{"compound": "surface Al vacancy on C2/m CuAl(100) with Al/Cu termination", "system": "ideal cut, lowest-energy termination, cell with β = 125°", "method": "r2SCAN", "remark": "not checked against measurements; its lowest form is Al vacancy plus Cu vacancy plus Cu adatom; this ideal face wouldn't be stable in equilibrium", "ν0 along [0-10] from the Vineyard formula [THz]": 46, "abs(ν‡), imaginary mode at the transition state, along [0-10] [THz]": 3.5}
{"compound": "Si-site vacancy at the Hf/Si-terminated surface of the FeB-type HfSi(001) slab", "system": "ideal cut, lowest-energy termination", "method": "r2SCAN", "remark": "not checked against measurements; uses lower magnetic states in which it wasn't relaxed; this ideal face wouldn't be stable in equilibrium", "ν0 along [010] from the Vineyard formula [THz]": 100, "abs(ν‡), imaginary mode at the transition state, along [010] [THz]": 3.6}
{"compound": "the Hf vacancy on Si-terminated C49 HfSi2(021)", "system": "ideal cut", "method": "r2SCAN", "remark": "not checked against measurements; its lowest form is Si vacancy plus Hf vacancy plus Si adatom; a lower path may exist; a lower form of the defect may exist; another, rearranged cut of this plane is lower; this ideal face wouldn't be stable in equilibrium", "attempt frequency ν0 (Vineyard) across [100] [THz]": 300, "abs(ν‡), imaginary mode at the transition state, across [100] [THz]": 0.6}
{"compound": "the Si adatom on Rh/Si-terminated B20 RhSi(100)", "system": "ideal cut, lowest-energy termination", "method": "r2SCAN", "remark": "not checked against measurements", "Vineyard attempt frequency (along the slower of two perpendicular surface axes) [THz]": 2.7, "magnitude of the saddle's imaginary frequency (along the slower of two perpendicular surface axes) [THz]": 1.4}
{"compound": "Si adatom on Mo/Si-terminated A15 Mo3Si(100)", "system": "ideal cut, lowest-energy termination", "method": "r2SCAN", "remark": "not checked against measurements", "Vineyard attempt frequency (along the slower of two perpendicular surface axes) [THz]": 1.9, "magnitude of the saddle's imaginary frequency (along the slower of two perpendicular surface axes) [THz]": 2.2}
{"compound": "the Si vacancy on Ni/Si-terminated fluorite NiSi2(331)", "system": "ideal cut, lowest-energy termination", "method": "r2SCAN", "remark": "not checked against measurements; this ideal face wouldn't be stable in equilibrium", "attempt frequency ν0 (Vineyard) across [-110] [THz]": 69, "abs(ν‡), imaginary mode at the transition state, across [-110] [THz]": 2.9}
{"compound": "Al vacancy on Al/Cu-terminated θ-CuAl2(101)", "system": "top atoms shifted to the lowest form found in the cut's own cell", "method": "r2SCAN", "remark": "not checked against measurements; its lowest form is Al vacancy plus Al on Cu's site plus Cu on Al's site; this form of the face wouldn't be stable in equilibrium; the path runs obliquely to this direction", "attempt frequency ν0 (Vineyard) across [-1-11] [THz]": 51, "abs(ν‡), imaginary mode at the transition state, across [-1-11] [THz]": 2.8}
{"compound": "Cu vacancy on Al-terminated D513 Cu2Al3(0001)", "system": "ideal cut", "method": "r2SCAN", "remark": "not checked against measurements; its lowest form is Al vacancy plus Al on Cu's site; a lower path may exist; another, rearranged cut of this plane is lower; this ideal face wouldn't be stable in equilibrium", "Vineyard effective frequency [THz]": 500, "modulus of the imaginary vibrational frequency at the saddle point [THz]": 2.6}